Calculated properties

aluminium chloride [C2/m, no. 12], 2D form, 2-layer-thick film
functional: r²SCAN+D3(BJ)
cleavage energy: 0.20 J m-2

RhCo [P6̄m2, no. 187], (112̄0)-oriented surface, 4.0 Å thick film
functional: DFT-PBE
γ_surf: 2.29 J m-2

α-quartz GeO2 [P3221]
functional: DFT (r2SCAN)
ΔEf: -1.78 eV atom⁻¹
experiment: formation enthalpy -131.7 kcal/mol (quartz type)

NiAl₅ [P2/m, no. 10], (001)-oriented surface, 13.1 Å thick film
functional: DFT (r2SCAN)
⟨dNN⟩: 2.569 Å
slab thickness between the outermost nuclei: 11.18 Å
shortest interatomic contact: 2.510 Å

MgB₂TiO₆ [R3̄, no. 148], In_{Mg}, 1 in every 4 substituted
functional: DFT-PBE
lattice parameter along the a axis: 4.712 Å
unit-cell parameter c: 14.93 Å
average nearest-neighbor distance at the 6-coordinate dopant site: 2.196 Å
lattice volume change on a per-atom basis: 2.367 %

tetragonal scheelite BiVO4 [I41/a], (001) surface, 8.7 Å film
functional: PBE+U
electron affinity (EA): 4.83 eV

L12 MnPt₃, (111)-oriented surface, 8.9 Å thick film
functional: DFT-PBEsol
E_vac − EF: 5.34 eV

ordered InTe₀.₅Se₀.₅ [R3m, no. 160], 2D form, 2-layer-thick film
functional: PBE+D3(BJ)
E_vac − E_VBM: 5.17 eV

ordered Zr₀.₅Ti₀.₅Sn [Pmn2₁, no. 31]
functional: PET-MAD-S 1.6 (machine-learned potential)
ΔEf: -0.35 eV atom⁻¹

tantala [Cmmm, no. 65], (010)-oriented surface, 19.5 Å thick film
functional: WC
theoretical electronic band gap: 0.71 eV
experiment: bulk Ta2O5 (phase not stated): band gap 4.2 eV (300 K)

PdTe2, (10-10) film, about 10 Å thick, with S for the outermost Te
functional: DFT (LDA)
density of states within about 0.2 eV of the Fermi energy: 0.473 states/eV per atom

ordered CdS₀.₅Se₀.₅ [P4̄m2, no. 115], P_{Se}, 1 in every 8 substituted
functional: DFT (r2SCAN)
substitution energy: 2.43 eV

ZnHfO3 [R3c]
functional: DFT-PBE
remark: doubtful
mh* (harmonic average over directions): 2.379 mₑ

PdNiGeSi [Pmc2₁, no. 26]
functional: DFT-PBE
density of states within about 0.2 eV of the Fermi energy: 0.264 states/eV per atom

FeNiB2 [Amm2], (010) surface, 5.7 Å film
functional: DFT-PBEsol
net spin moment: 0.20 Bohr magnetons per atom

TiNbSi₄ [F222, no. 22], (110)-oriented surface, 6.2 Å thick film
functional: DFT (LDA)
density of states within about 0.2 eV of the Fermi energy: 0.675 states/eV per atom